Formula, Space group, Theory, E_form [eV per atom]
Ni2TeO6, P312, r²SCAN, -1.03
rhombohedral Br9Cs3Mo2, #160, r²SCAN+rVV10, -1.40
tetragonal AuF4Li, #140, r²SCAN+rVV10, -1.84
monoclinic CeRuSn, #12, r²SCAN, -0.70
K2MnCl5, P4/mmm, r²SCAN+U, -1.77
trigonal KO8S2Tb, #164, r²SCAN, -2.24
hexagonal CaMgPd, #189, GGA-PBE, -0.60
triclinic BiMn4O12Se3, #1, r²SCAN+U, -1.44
cubic LiS2W, #216, r²SCAN, -0.96
tetragonal F3MnNa, #140, r²SCAN+U, -2.92
orthorhombic B4HNiV4, #44, r²SCAN, -0.69
monoclinic F4HgTi4W, #8, r²SCAN+rVV10, -1.94